DFT results

1. Cd5SeTe4 in I-4: Stillinger-Weber (force field) Voigt–Reuss–Hill shear modulus 21.65 GPa, Hill Young's modulus E<sub>H</sub> 55.91 GPa, C<sub>11</sub> 70.32 GPa, C<sub>12</sub> 30.17 GPa, C<sub>13</sub> 33.25 GPa, C<sub>33</sub> 67.42 GPa
2. Cd2Zn2STeSe2 in Amm2: Stillinger-Weber (force field) Voigt–Reuss–Hill shear modulus 31.59 GPa, Hill Young's modulus E<sub>H</sub> 81.43 GPa, maximum zone-centre phonon frequency ω<sub>max</sub> of the modelled cell 405.1 cm^-1, enthalpy of mixing ΔH<sub>mix</sub> from the Amm2 end members Cd<sub>2</sub>Zn<sub>2</sub>STe<sub>3</sub> and Cd<sub>2</sub>Zn<sub>2</sub>SSe<sub>3</sub> 15.43 meV per atom, Poisson's ratio from the Hill-averaged bulk and shear moduli 0.289, polycrystalline P-wave velocity 4.436 km/s
3. LiAl<sub>2</sub>NbO<sub>6</sub> in #146: SevenNet-0+D3(BJ) (machine-learned potential) Voigt–Reuss–Hill shear modulus 73.14 GPa, Hill Young's modulus E<sub>H</sub> 188.5 GPa, C<sub>11</sub> 267.2 GPa, C<sub>12</sub> 122.3 GPa, C<sub>13</sub> 81.59 GPa, C<sub>33</sub> 241.4 GPa
4. LiTiRhSn in #216: DFT-PBEsol Voigt–Reuss–Hill shear modulus 67.55 GPa, Hill Young's modulus E<sub>H</sub> 174.8 GPa, C<sub>11</sub> 198.4 GPa, C<sub>12</sub> 113.2 GPa, C<sub>44</sub> 92.08 GPa
5. CdHg<sub>4</sub>Zn<sub>3</sub>Te<sub>8</sub> in #160: PET-OMat-S (machine-learned potential) Voigt–Reuss–Hill shear modulus 15.71 GPa, Hill Young's modulus E<sub>H</sub> 41.13 GPa, C<sub>11</sub> 59.42 GPa, C<sub>12</sub> 24.41 GPa, C<sub>13</sub> 21.97 GPa, C<sub>33</sub> 67.75 GPa
6. YNi<sub>2</sub>Zn in #166: SevenNet-l3i5 (machine-learned potential) Voigt–Reuss–Hill shear modulus 33.73 GPa, Hill Young's modulus E<sub>H</sub> 91.01 GPa, C<sub>11</sub> 178.6 GPa, C<sub>12</sub> 99.93 GPa, C<sub>13</sub> 60.95 GPa, C<sub>33</sub> 130.6 GPa
7. Rb<sub>4</sub>AuI<sub>3</sub> in #65: MACE-MPA-0 (machine-learned potential) Voigt–Reuss–Hill shear modulus 4.60 GPa, Hill Young's modulus E<sub>H</sub> 11.88 GPa, Poisson's ratio from the Hill-averaged bulk and shear moduli 0.290, polycrystalline P-wave velocity 2.006 km/s, transverse sound velocity v<sub>t</sub> of the polycrystalline aggregate 1.090 km/s, Debye temperature from elastic constants 98.77 K
8. Lu2TaNbO8 in P2: MACE-MPA-0+D3(BJ) (machine-learned potential) Voigt–Reuss–Hill shear modulus 64.84 GPa, Hill Young's modulus E<sub>H</sub> 170.4 GPa, maximum zone-centre phonon frequency ω<sub>max</sub> of the modelled cell 785.1 cm^-1, Poisson's ratio from the Hill-averaged bulk and shear moduli 0.314, polycrystalline P-wave velocity 5.208 km/s, transverse sound velocity v<sub>t</sub> of the polycrystalline aggregate 2.710 km/s